Simulation summary

trigonal thallium scandium nitride Tl₂Sc₅N₄ in P3̄m1
functional: DFT-r2SCAN
formation energy: -1.60 eV/atom

monoclinic LiGaSi₂O₆ in C2/c
functional: DFT-HSE06
magnetic moment per atom: 0.00 μ_B/atom

orthorhombic indium tantalum nitride InTaN₂ in Ima2
functional: DFT-r2SCAN
calculated band-gap energy: 1.11 eV

orthorhombic Al₂Te₂Se in Imm2
functional: r2SCAN+rVV10
formation energy: -0.67 eV/atom

NaCl-type tin arsenide
functional: r2SCAN+rVV10
K_0: 76 GPa

(001) monoclinic intermetallic TiAg₂Au surface in P2/m
functional: DFT-r2SCAN
electron work function: 4.30 eV

orthorhombic lithium silver strontium fluoride LiAg₂₄Sr₇F₄₈ in Cmm2
functional: DFT-r2SCAN
magnetic moment per atom: 0.01 μ_B/atom

orthorhombic barium yttrium actinium oxide BaY₄AcO₈ in Pmn2₁
functional: DFT-r2SCAN
mean atomic volume: 15.4 Å³ per atom

HgNiF6 in R-3, (10-17) surface
functional: r2SCAN+rVV10
remark: about 1.1 eV more on a face of like energy; a learned potential puts a cut that couldn't be used 0.16 J/m² lower
ionization potential (semilocal DFT): 9.25 eV
E_vac − E_CBM (semilocal DFT): 7.41 eV

(123̄2) rhombohedral intermetallic Y₂RuIr₃ surface in R3̄m
functional: DFT-r2SCAN
surface energy γ: 2.19 J m-2

CuGeO3 in C2/m
functional: r2SCAN+U+rVV10
volumetric mass density: 4.99 g/cm3
formation energy ΔE_cp relative to the most competing phases: 64 meV atom⁻¹
lab value: CuGeO3 (Pmma): density = 5.1 g/cm³ (300 K)

KBa2AsO in Pnma
functional: r2SCAN+rVV10
formation energy: -1.71 eV/atom

monoclinic zinc gallium fluoride ZnGaF₅ in C2/c
functional: HSEsol
magnetic moment per atom: 0.00 μ_B/atom

tetragonal barium orthotitanate in I4/mmm
functional: DFT-HSE06
calculated E_g (direct): 3.51 eV
calculated band gap including spin-orbit coupling: 3.32 eV
volumetric mass density: 6.04 g/cm3
formation energy ΔE_cp relative to the most competing phases: 37 meV atom⁻¹
lab value: Ba2TiO4 (P21/c): density = 5.3 g/cm³ (pycnometric)

tetragonal Ta₃Ni₁₁H₂Te₂ in I4/mmm, non-spin-polarized
functional: DFT-r2SCAN
formation energy: -0.21 eV/atom

rhombohedral LiNdCo₂₆Ni₁₄InAl₃B₁₂ in R3m
functional: DFT-r2SCAN
K_0: 216 GPa

(111) orthorhombic intermetallic OsGa₂ surface in Fddd
functional: DFT-r2SCAN
surface energy γ: 1.74 J m-2

Be6BPO4N4 in Pnma
functional: r2SCAN+rVV10
depth of the hole polaron level: 1.10 eV
self-trapping energy of the hole polaron: 0.15 eV

orthorhombic CsGe₂SiP₃ in Pnma
functional: r2SCAN+rVV10
volumetric mass density: 3.82 g/cm3
cohesive energy per atom: 3.82 eV/atom

tetragonal MgGeV₂O₈ in P4̄
functional: DFT-HSE06
magnetic moment per atom: 0.00 μ_B/atom

cubic cadmium(II) oxide in Fm3̄m
functional: DFT-r2SCAN
volumetric mass density: 8.18 g/cm3
formation energy ΔE_cp relative to the most competing phases: -338 meV atom⁻¹
cohesive energy per atom: 3.19 eV/atom
lab value: density = 8150 kg/m³ (cubic, 298 K), cohesive energy = 3.2 eV per atom (rocksalt)

orthorhombic NaCdInI₃Br in Pnma
functional: DFT-r2SCAN
remark: with spin-orbit coupling
formation energy ΔE_cp relative to the most competing phases: 31 meV atom⁻¹

cubic sodium bromide in F4̄3m
functional: r2SCAN+rVV10
volumetric mass density: 2.50 g/cm3
formation energy ΔE_cp relative to the most competing phases: 129 meV atom⁻¹
cohesive energy per atom: 2.98 eV/atom
lab value: NaBr (Fm-3m): density = 3.2 g/cm³ (single crystal, 293 K), cohesive energy = 2.95 eV per atom

SrAl4O7 in C2/c
functional: a search for surface states (r2SCAN)
remark: may differ on a face or cut of like energy
calculated total extent of surface states into the band gap: 0.65 eV
calculated band gap narrowing due to occupied surface states: 0.07 eV
calculated energy depth to which empty surface states extend into the bandgap: 0.58 eV